In-Ga-O in the amorphous phase (In:Ga at. ratio 1:2), O atom (bonded to 1 In and 2 Ga; 2.94 Å from the defect) at an O vacancy holding one H (charge -1; as H on metal; the missing O was bonded to 2 In and 1 Ga; nearest metals In at 1.6 Å, Ga at 1.8 Å, In at 2.5 Å, Ga at 3.1 Å and Ga at 3.3 Å)
functional: LAK on r2SCAN geometries
remark: such values missed their lab check; a learned potential made the glass; metals trap two of the electrons, and in HSE06 such forms are almost never as stable as charge +1
nuclear quadrupole coupling constant C_Q of ¹⁷O: 5.08 MHz